First-principles data

With r²SCAN, we obtain for TiNb2N3 (P-3m1, no. 164) a crystal density of 7.386 g/cc, a ⟨d_NN⟩ of 2.165 Å, a unit cell dimension a of 3.054 Å, a c-axis lattice parameter of 7.672 Å and a mean distance between the titanium site and the 6 closest atoms of 2.123 Å. With LDA, we obtain for TiAg (P4/nmm, no. 129) (remark: without LO-TO splitting) an ω_max(Γ) of 297 cm⁻¹.